First-principles data

KSrSb in P63/mmc; SCAN+rVV10; directional harmonic mean hole mass ⟨1/mh*⟩⁻¹: 0.183 m_0
FeCoCd in P63/mmc; PBEsol; ΔHf: 0.4 eV/atom
C6H6IP in P21/m, -1.6% uniaxial strain along [010]; rVV10; directional harmonic mean hole mass ⟨1/mh*⟩⁻¹: 2.664 m_0; strain energy Es: 0.353 meV/atom; uniaxial stress (tension positive): -0.302 GPa
hexagonal PtSn; MS2; electronic density of states near the Fermi level (within about 0.2 eV): 0.364 states/eV per atom; mean Fermi velocity ⟨vF⟩: 9.771 10⁵ m/s
Ag2Rh5 in I4/mmm; PET-OMat-S (machine-learned potential) (remark: without LO-TO splitting); highest-frequency Γ mode without LO–TO splitting: 223 cm-1
KBrI6 in C2/m; PBEsol; effective mass of electrons: 0.21 m_0
CeRu2As2 in I4/mmm, +2% biaxial strain in the (001) plane, other dimensions held; PBEsol (remark: doubtful); electronic density of states near the Fermi level (within about 0.2 eV): 2.104 states/eV per atom
Zr4InBi in Cmmm, +2% biaxial strain in the (100) plane; r2SCAN; volume per atom: 24 Å3/atom
Cu3AuS2 in R32, +3% uniaxial strain along [0001]; N12-SX; calculated minimum vertical band gap: 2.205 eV
TiAuIn2 in P4/mmm; LDA; volume per atom: 18 Å3/atom
LaHgPb in P63mc; r2SCAN; bulk modulus: 51 GPa
PbCr2O5 in P21/m; r2SCAN (remark: not the ground state); transverse acoustic velocity vT in polycrystalline form: 2.581 km/s; elastic Debye temperature θD: 362.1 K
C10H6S2 in P-1; SCC-DFTB+LJ (tight binding); calculated band-gap energy: 2.8 eV
HoSI in Pmmn; rev-vdW-DF2; largest on-site spin moment: 3.729 μB
CrRh4CoAl2 in P4/mmm; r2SCAN; volume per atom: 13 Å3/atom
Ni3Sb in P63/mmc; r2SCAN; lattice parameter a: 5.233 Å; unit cell dimension c: 4.237 Å; mass per unit volume: 9.844 g/cm3; mean nearest-neighbour (NN) spacing: 2.565 Å; d_min(Sb–first shell): 2.617 Å; longest Sb bond length in the first coordination shell: 2.625 Å